Simulation summary

Au3Cu3Pt2 (space group P2/m, #10), 1/1 superlattice | WC (remark: doubtful: it includes the strain energy of another functional's geometry) | E_f -0.06 eV atom⁻¹
Ta8MnFeP2 (space group P422), 1 + 1 superlattice | DFT-LDA (remark: doubtful: it includes the strain energy of another functional's geometry) | E_f -0.42 eV atom⁻¹